Calculations on ilmenite-type zinc metatitanate [R-3] (species: Si, start: crystal) with r2SCAN+U yield a mass that the first step takes up as Si of 4.4 %.
With DFT (r2SCAN), we obtain for SrLa2Nb2O9 [R32] a mass that the first step takes up as Si of 3.0 %.